DFT results

- C$_{2}$GaNb$_{3}$ in P6$_{3}$/mmc: AM05 DOS within ~0.4 eV of E$_{F}$ 0.311 states/eV per atom